First-principles data

## SiMe3(OMe) adsorbed on bare monoclinic HfO2(-111), coverage 0.76 per nm², intact
r2SCAN+rVV10 results
deformation energy of the surface: 0.22 eV
deformation energy of the adsorbate: 0.13 eV
interaction energy of the deformed adsorbate and surface: -1.73 eV
nonlocal dispersion term of the adsorption energy: -0.50 eV